DFT results

Formula	Symmetry	Theory	Result
AgF9K3Ni2	C2/m	r²SCAN+U	ΔE to next VB (same spin) 0.10 eV
Ca4Mg3FeSi8O24	P1	r²SCAN+U	ΔE to next VB (same spin) 2.39 eV; absolute energy difference between the majority- and minority-spin VBMs 1.33 eV
K3Mn2GeCl9	P-3m1	r²SCAN+U+rVV10	ΔE to next VB (same spin) 1.02 eV
MnAl2I2Br6	C2/m	r²SCAN+U+rVV10	ΔE to next VB (same spin) 0.00 eV
K3NiO2	P41212	DFT-r2SCAN	ΔE to next VB (same spin) 0.00 eV; absolute energy difference between the majority- and minority-spin VBMs 0.50 eV
Br8CePb2Rb	P2/m	r²SCAN+U	ΔE to next VB (same spin) 0.78 eV; absolute energy difference between the majority- and minority-spin VBMs 0.78 eV
FeAsO4 (ferric arsenate)	Imma	r²SCAN+U	ΔE to next VB (same spin) 0.00 eV
CeNa4Pu3S8	R-3m	DFT-r2SCAN	ΔE to next VB (same spin) 0.46 eV; absolute energy difference between the majority- and minority-spin VBMs 2.18 eV
orthorhombic perovskite potassium manganese fluoride	Pnma	r²SCAN+U	ΔE to next VB (same spin) 0.00 eV
MnS3ScTl	Cmcm	DFT-r2SCAN	ΔE to next VB (same spin) 0.34 eV
CrFrTe2	R3m	r²SCAN+rVV10	ΔE to next VB (same spin) 0.00 eV
FeMn2O6W	P1	r²SCAN+U	ΔE to next VB (same spin) 0.54 eV
Ca8CoO28Si8Zn3	P-4	r²SCAN+U	ΔE to next VB (same spin) 0.22 eV; absolute energy difference between the majority- and minority-spin VBMs 0.84 eV
Ag3CsGd2Se5	Cmcm	r²SCAN+rVV10	ΔE to next VB (same spin) 0.03 eV
zinc-blende cobalt(II) oxide	-	r²SCAN+U	ΔE to next VB (same spin) 0.00 eV
CaMnP2O7	P-1	r²SCAN+U	ΔE to next VB (same spin) 0.00 eV
CoCrLiO4	C2/c	r²SCAN+U	ΔE to next VB (same spin) 0.00 eV
Pb2TcF8	C2/m	DFT-r2SCAN	ΔE to next VB (same spin) 0.01 eV
Br4CsCuRb	P21/m	r²SCAN+rVV10	ΔE to next VB (same spin) 0.02 eV
Co2F9FrRa2	R3m	r²SCAN+U	ΔE to next VB (same spin) 0.00 eV; absolute energy difference between the majority- and minority-spin VBMs 0.02 eV
Cu2MnO48P12Zr8	P-1	r²SCAN+U	ΔE to next VB (same spin) 0.00 eV; absolute energy difference between the majority- and minority-spin VBMs 0.00 eV
Sc2Te4V	Cm	r²SCAN+rVV10	ΔE to next VB (same spin) 0.01 eV
V4O5F7	P1	r²SCAN+U	ΔE to next VB (same spin) 0.06 eV
NpS5Sr2Zn	Cmc21	DFT-r2SCAN	ΔE to next VB (same spin) 0.00 eV